Simulation summary

According to LAK on r2SCAN geometries, an O atom (bonded to 1 In and 3 Zn; 3.84 Å from the defect) at interstitial H (charge +1; as a hydroxyl; nearest metals Zn at 2.5 Å, Ga at 2.6 Å, In at 2.6 Å, Zn at 2.9 Å and In at 3.1 Å) in amorphous InGaZnO4 (cooled at 270 K/ps) (remark: such values missed their lab check; a learned potential made the glass) has an electric quadrupole coupling constant C_Q of the O-17 nucleus of -1.73 MHz.